| compound | symmetry | method | remark | result |
|---|---|---|---|---|
| Ni(VO)2(PO4)2·4H2O | I4/m, No. 87 | r2SCAN+U | - | hole mass (in the ab plane) 6.7 m_e; hole mass (along c) 32 m_e |
| GaPd2Pt | P4/mbm, No. 127 | r²SCAN | metallic, and in good metals electrons carry most of the heat | bulk over shear modulus 3.27; longitudinal sound speed 4.48 km/s; transverse sound speed 2.09 km/s; mean sound speed 2.35 km/s; Debye temperature 285 K; minimum lattice thermal conductivity 0.80 W/(m K) |
| MnTaMoO6 | P42nm | r2SCAN+U | - | bulk modulus 187 GPa |
| Li2PbPuCl8 | P-1 | r2SCAN+rVV10 | - | site moments (Pu) 3.85 μB |